* H-doped Σ9 (114)[1-10] symmetric tilt grain boundary in bcc W, with 1.17 solute atoms per square nanometre: RPBE (remark: the same calculation in r2SCAN missed its lab check) segregation energy at the most stable site, relative to the most stable site in bulk W (negative = bound) -1.02 eV